r2SCAN+rVV10 run on Rb2TcS3 in #12 finished: energy above the ground-state hull = 82 meV/atom, E_coh = 3.93 eV/atom, density = 3.38 g/cm3